Calculated properties

tetragonal CrTi₂Mg (No. 123)
functional: PBEsol
elastic stiffness c13: 70.99 GPa
elastic stiffness c33: 83.33 GPa
elastic stiffness c44: 35.55 GPa
Poisson's ratio (Voigt–Reuss–Hill average): 0.365
longitudinal wave speed cL in a polycrystal: 5.370 km s⁻¹
aggregate shear-wave velocity VS: 2.477 km s⁻¹

BaCdAg2Zn (F222)
functional: PBEsol
remark: doubtful: it relaxed to a cell whose proportions differ from the given one's by over 8%
elastic stiffness c33: 66.83 GPa
elastic stiffness c44: 16.89 GPa
Poisson's ratio (Voigt–Reuss–Hill average): 0.401
longitudinal wave speed cL in a polycrystal: 2.993 km s⁻¹
aggregate shear-wave velocity VS: 1.217 km s⁻¹
Debye temperature ΘD from the average sound velocity: 142.1 K

monoclinic Ag₂Te₂Se (No. 12), +3.6% shear strain between [100] and [010]
functional: HSE06
theoretical energy gap: 0.00 eV

monoclinic InK₂Cl₅ (No. 5), on the lattice of K2InBr5
functional: PET-MAD-S 1.6 (machine-learned potential)
remark: without LO-TO splitting
highest Γ-point phonon frequency: 286 cm⁻¹

hexagonal SiGe (No. 187)
functional: PBEsol
cell volume per atom: 21.4 A^3/atom

L12 TiCo3 (Pm-3m), +1.5% biaxial strain in the (001) plane, other dimensions held
functional: LDA (VWN)
net magnetic moment μ: 0.63 μB/atom

InScSeTe2 (R-3m), on the lattice of BiScSeTe2
functional: rVV10
remark: doubtful: differences from other cells or methods may come from unequal k-meshes, smearings or other settings; without LO-TO splitting
highest Γ-point phonon frequency: 209 cm⁻¹

monoclinic Fe₃CrV₄ (No. 5)
functional: MACE-MPA-0 (machine-learned potential)
ΔHf: -0.08 eV atom⁻¹